Task: estimate the HSE06+BSE result for YGaO3 (Pm-3m).
Answer: n at 589 nm including e–h interaction 2.263

Task: estimate the G0W0+BSE result for KAlSe2 (I-42d) (under 2 GPa pressure).
Answer: n at 589 nm including e–h interaction 2.291

Q: What does HSE06+BSE give for lanthanum zirconium oxide (C2/m) (+3% biaxial strain parallel to (001), zero out-of-plane strain)?
A: The n at 589 nm including e–h interaction is 1.980.

Task: estimate the HSE06+BSE result for Sc2Ga4AlInO12 (C2).
Answer: n at 589 nm including e–h interaction 2.010

Task: estimate the HSE06+BSE result for orthorhombic-II hafnium(IV) oxide (+1.5% biaxial strain parallel to (001)).
Answer: n at 589 nm including e–h interaction 2.351
In experiments on unstrained HfO2 (phase not stated), the refractive index is 1.95 (infrared).

Q: What does HSE06+BSE give for La3YLu2O9 (P3m1)?
A: The n at 589 nm including e–h interaction is 2.150.

Task: estimate the HSE06+BSE result for Lu4Sn3GeO14 (R-3m).
Answer: n at 589 nm including e–h interaction 2.025

Task: estimate the HSE06+BSE result for zinc metasilicate ilmenite (-1% biaxial strain parallel to (10-10)).
Answer: n at 589 nm including e–h interaction 1.923
Experimentally, unstrained ZnSiO3 (amorphous) has a refractive index of 1.65 (at 589 nm).

Task: estimate the G0W0+BSE result for dimercury diiodide (I4/mmm).
Answer: n at 589 nm including e–h interaction 3.153

Task: estimate the HSE06+BSE result for calcium astatide (P-3m1).
Answer: n at 589 nm including e–h interaction 2.369

Task: estimate the HSE06+BSE result for Ga5AlB2N8 (P3m1) (under 3 GPa pressure).
Answer: n at 589 nm including e–h interaction 2.331

Task: estimate the G0W0+BSE result for CdSc2SnO6 (R3).
Answer: n at 589 nm including e–h interaction 2.192

Q: What does HSE06+BSE give for CsLi2Br3 (P-4m2)?
A: The n at 589 nm including e–h interaction is 1.907.

Task: estimate the HSE06+BSE result for pyrite-type silicon(IV) oxide (Pa-3).
Answer: n at 589 nm including e–h interaction 1.898
When SiO2 (amorphous) is measured, the refractive index is 1.458 (fibre core).

Q: What does HSE06+BSE give for LaHI2 (P63/mmc)?
A: The n at 589 nm including e–h interaction is 2.479.

Q: What does HSE06+BSE give for LaSnSbO6 (P-31m)?
A: The n at 589 nm including e–h interaction is 1.927.